DFT results

## HgSe2Te2Zn3 (#160)
r²SCAN results
a-axis lattice constant: 4.239 Å
c-axis lattice parameter: 42.01 Å
crystal density: 6.171 g/cm^3
average nearest-neighbor distance ⟨dNN⟩: 2.554 Å

## CuFS2 (#20)
GGA-PBEsol results
remark: doubtful
a-axis lattice constant: 6.330 Å
c-axis lattice parameter: 5.224 Å

## Al4Co3Ni (#156)
rVV10 results
mean density of states in a window of roughly ±0.2 eV centred on EF: 0.915 states/eV per atom
spin polarization near EF: -39.82 %
arithmetic mean of the Voigt and Reuss shear moduli: 46.29 GPa
Hill Young's modulus EH: 123.9 GPa
elastic modulus C11: 198.1 GPa
elastic modulus C12: 96.79 GPa

## AlOTi2 (#194)
WC results
atomic volume: 12.8 A^3/atom

## GaLuO3 (#12)
GGA-PBEsol results
effective mass of electrons: 0.33 m0

## monoclinic Cu2S3Si (#9), under an applied pressure of 5 GPa
r²SCAN results
atomic volume: 16.6 A^3/atom

## Ga2Tl (#139)
SCAN results
mean density of states in a window of roughly ±0.2 eV centred on EF: 0.433 states/eV per atom
average band velocity magnitude at EF: 11.55 10⁵ m/s

## B3 BeTe, biaxially strained by -0.8% in the (111) plane
mBJ results
orientationally averaged effective hole mass (harmonic average): 0.327 m0